{"formula": "Pb5Se3Te2", "sg": "C2/m", "xc": "r2SCAN", "shortest Te–X distance (X in the first shell) [Å]": 3.238, "distance from Te to its farthest first-shell neighbor [Å]": 3.243}
{"formula": "monoclinic V₂W₂S₅Te₃", "sg": "Cm", "xc": "r2SCAN+D3(BJ)", "shortest Te–X distance (X in the first shell) [Å]": 2.692, "distance from Te to its farthest first-shell neighbor [Å]": 2.737}